## Y2AuGe in Amm2, orthorhombic
r2SCAN results
shear modulus: 50 GPa
Young's modulus: 125 GPa